{"formula": "the aqueous cleavage of the Si-O bond of Si(OSiH3)F2-OSiH3 (a cluster model of SiO2) by F⁻ with NH4⁺", "case": "3 further explicit waters, etchant at 1 mol/L, its parts already together, associative path", "xc": "r²SCAN-D4/SMD//B3LYP-D4", "remark": "this method missed its lab check", "effective activation Gibbs energy at 25 °C (maximum rise above the lowest preceding minimum, reactants included) [kJ/mol]": 35.5, "log10 of the Eyring rate constant per bond (s⁻¹) at 25 °C and 1 M preassociated etchant": 6.6}